Computed values

* (001) face of monoclinic HfO2, reconstructed while bare and then modified by O-to-S exchange at 2.8 per nm², recoil ejection of S from the surface, single recoil event of 8.662 eV, outermost S knocked outward at 0° to the surface normal, 2 S-Hf bonds to the substrate, 1.06 nm² supercell at 0 K: r2SCAN molecular dynamics restoring force on the sulfur atom at t = 92.17 fs 0.41 eV/Å